DFT results

AlRu$_{3}$Ti$_{2}$ (P4/mmm) (biaxial ε$_{∥}$ = +3.6%, (001) plane) was studied in AM05, where its volume per atom equals 14.5 Å³ per atom.